Within r2SCAN+rVV10, a (111)-oriented ordered Zr$_{0.5}$Ti$_{0.5}$O$_2$ surface (space group P2$_1$) is found to have an E$_{surf}$ of 1.4 J m⁻².
The (10-10) facet of thallium niobium iodide TlNbI$_6$ (space group R3) was studied in r2SCAN+rVV10, where its E$_{surf}$ equals 0.2 J m⁻².
Within r2SCAN, a (11-22)-oriented CdGe$_2$Se$_2$ surface (space group P-3m1) is found to have an E$_{surf}$ of 0.5 J m⁻².
Within r2SCAN, the (11-26) surface of YMg3As3 (space group R-3) is found to have an E$_{surf}$ of 0.8 J m⁻².